Computed values

Calculations on tetragonal YAu2Si2 in I4/mmm, no. 139 (+4.5% shear strain between [110] and [001]) with PBEsol yield a density of states within about 0.2 eV of the Fermi level of 0.236 states/eV per atom, an energy relative to the unstrained cell of 7.474 meV/atom and a shear stress of 2.945 GPa.
Calculations on hexagonal Ru2Pt in P-62m, no. 189 with PBEsol yield a density of states within about 0.2 eV of the Fermi level of 1.183 states/eV per atom, a Drude plasma energy (mean over directions) of 5.676 eV, a Drude plasma energy (along c) of 6.049 eV, a resistivity times mean free path, ρλ (mean over directions) of 6.114 10⁻¹⁶ Ω m², a resistivity times mean free path, ρλ (in the basal plane) of 7.277 10⁻¹⁶ Ω m² and a resistivity times mean free path, ρλ (along c) of 4.633 10⁻¹⁶ Ω m².
With HISS, we obtain for orthorhombic MoCu3 in Pmmn, no. 59 (on the lattice of MoNi3) a density of states within about 0.2 eV of the Fermi level of 0.389 states/eV per atom.
Calculations on rhombohedral CaLa2Au in R-3m, no. 166 with r2SCAN+rVV10 yield a density of states within about 0.2 eV of the Fermi level of 1.279 states/eV per atom and a mean Fermi velocity of 2.145 10⁵ m/s.
With HSE06, we obtain for monoclinic In5Al in C2/m, no. 12 (on the lattice of In5Sn) a density of states within about 0.2 eV of the Fermi level of 0.447 states/eV per atom.
Calculations on monoclinic MoGeO2 in C2/m, no. 12 (-1% biaxial strain in the (010) plane) with LDA (remark: doubtful) yield a density of states within about 0.2 eV of the Fermi level of 0.337 states/eV per atom and an energy relative to the unstrained cell of 2.061 meV/atom.
With PBEsol, we obtain for trigonal Ga3AlN2P2 in P3m1, no. 156 (-0.75% uniaxial strain along [11-20]) a density of states within about 0.2 eV of the Fermi level of 0.092 states/eV per atom, an energy relative to the unstrained cell of 0.315 meV/atom and a uniaxial stress, positive in tension of -0.922 GPa.
With HSE12s, we obtain for cubic Pt7Sn in Fm-3m, no. 225 a density of states within about 0.2 eV of the Fermi level of 0.885 states/eV per atom.
Calculations on orthorhombic Ta3Mo in Immm, no. 71 with OFR2 yield a density of states within about 0.2 eV of the Fermi level of 0.933 states/eV per atom and a mean Fermi velocity of 4.712 10⁵ m/s.
With PBEsol, we obtain for tetragonal LaCoP in I41md, no. 109 (+1.6% biaxial strain in the (001) plane, other dimensions held) a density of states within about 0.2 eV of the Fermi level of 1.043 states/eV per atom, an energy relative to the unstrained cell of 7.719 meV/atom and a mean in-plane stress, positive in tension of 4.062 GPa.
Calculations on Mg2La3Ag in P4/mmm with PBEsol yield a density of states within about 0.2 eV of the Fermi level of 1.040 states/eV per atom, a shear modulus (Hill average) of 18.33 GPa, a Young's modulus (Hill average) of 47.97 GPa, an elastic constant C11 of 55.00 GPa, an elastic constant C12 of 40.22 GPa and an elastic constant C13 of 35.27 GPa.
With PBEsol+SOC, we obtain for CoCu5 in P4/mmm (on the lattice of CoPt5) a density of states within about 0.2 eV of the Fermi level of 0.749 states/eV per atom, a largest spin moment on one atom of 1.876 μB and a largest orbital moment on one atom, in size of 0.151 μB.
With PBEsol, we obtain for InNiF6 in R-3 (+3% uniaxial strain along [0001], other dimensions held) a density of states within about 0.2 eV of the Fermi level of 0.444 states/eV per atom, a spin polarisation near the Fermi level of 99.96 % and a largest spin moment on one atom of 0.799 μB.
With LDA, we obtain for YTi2Rh3 in P4/mmm (remark: doubtful) a density of states within about 0.2 eV of the Fermi level of 0.769 states/eV per atom.
With MS-PBEl, we obtain for cubic manganese monosilicide in Pm-3m, no. 221 a density of states within about 0.2 eV of the Fermi level of 0.954 states/eV per atom and a mean Fermi velocity of 4.018 10⁵ m/s.
With WC, we obtain for BaLuTe2 in P4/mmm (on the lattice of BaLaTe2) a density of states within about 0.2 eV of the Fermi level of 0.634 states/eV per atom and a mean Fermi velocity of 5.165 10⁵ m/s.
With vdW-DF3-opt1, we obtain for cubic Ca3Al in Pm-3m, no. 221 (remark: doubtful) a density of states within about 0.2 eV of the Fermi level of 1.452 states/eV per atom.
With PBEsol, we obtain for tetragonal SrAgAuGe2 in I-4m2, no. 119 a density of states within about 0.2 eV of the Fermi level of 0.305 states/eV per atom, a shear modulus (Hill average) of 34.04 GPa, a Young's modulus (Hill average) of 89.05 GPa, an elastic constant C11 of 133.3 GPa, an elastic constant C12 of 26.84 GPa and an elastic constant C13 of 63.06 GPa.
Calculations on hexagonal LaIr2Al3 in P6/mmm, no. 191 with LDA yield a density of states within about 0.2 eV of the Fermi level of 0.555 states/eV per atom.
Calculations on tetragonal Ti2AgCu in P4mm, no. 99 with HSE06 yield a density of states within about 0.2 eV of the Fermi level of 0.452 states/eV per atom, a mean Fermi velocity of 4.670 10⁵ m/s, a shear modulus (Hill average) of 59.83 GPa, a Young's modulus (Hill average) of 156.0 GPa, an elastic constant C11 of 185.0 GPa and an elastic constant C12 of 106.5 GPa.
With rVV10, we obtain for LiTcF6 in Fm-3m a density of states within about 0.2 eV of the Fermi level of 1.667 states/eV per atom.
With PBEsol, we obtain for rhombohedral Zr2Ir3Cd2 in R-3m, no. 166 a density of states within about 0.2 eV of the Fermi level of 0.501 states/eV per atom, a shear modulus (Hill average) of 44.30 GPa, a Young's modulus (Hill average) of 121.2 GPa, an elastic constant C11 of 253.7 GPa, an elastic constant C12 of 140.4 GPa and an elastic constant C13 of 92.97 GPa.
With r2SCAN, we obtain for rhombohedral Ba2Rh2Zn in R-3m, no. 166 (-1.6% biaxial strain in the (0001) plane) a density of states within about 0.2 eV of the Fermi level of 0.658 states/eV per atom and a mean in-plane stress, positive in tension of -2.302 GPa.
Calculations on cubic TiIrCo4 in F-43m, no. 216 with PBEsol+SOC yield a density of states within about 0.2 eV of the Fermi level of 1.265 states/eV per atom, a largest spin moment on one atom of 1.482 μB and a largest orbital moment on one atom, in size of 0.090 μB.
With HSE06, we obtain for orthorhombic W2Mo4RuAg in Pmmm, no. 47 a density of states within about 0.2 eV of the Fermi level of 0.781 states/eV per atom.
With rVV10, we obtain for Sn2Zn3SeTe4 in R-3m (remark: doubtful) a density of states within about 0.2 eV of the Fermi level of 0.245 states/eV per atom.
Calculations on cubic W3V in Fm-3m, no. 225 with mBEEF yield a density of states within about 0.2 eV of the Fermi level of 0.420 states/eV per atom and a mean Fermi velocity of 7.641 10⁵ m/s.
Calculations on A15 V3Sn in Pm-3n (-1.5% uniaxial strain along [110]) with HSE06 yield a density of states within about 0.2 eV of the Fermi level of 0.812 states/eV per atom, an energy relative to the unstrained cell of 0.356 meV/atom and a uniaxial stress, positive in tension of -0.788 GPa.
With AM05, we obtain for orthorhombic V4WRu in Cmmm, no. 65 (-3% biaxial strain in the (001) plane) a density of states within about 0.2 eV of the Fermi level of 0.502 states/eV per atom.
With r2SCAN, we obtain for LuCoPO in P4/nmm (-0.75% biaxial strain in the (001) plane) a density of states within about 0.2 eV of the Fermi level of 0.222 states/eV per atom, a spin polarisation near the Fermi level of 36.79 %, a largest spin moment on one atom of 0.525 μB, an energy relative to the unstrained cell of 1.305 meV/atom and a mean in-plane stress, positive in tension of -2.040 GPa.
With PBEsol, we obtain for tetragonal LaAu5Zn in I-4m2, no. 119 a density of states within about 0.2 eV of the Fermi level of 0.408 states/eV per atom.
With LDA, we obtain for tetragonal NbRuIr2 in P4/mmm, no. 123 a density of states within about 0.2 eV of the Fermi level of 0.648 states/eV per atom and a mean Fermi velocity of 5.441 10⁵ m/s.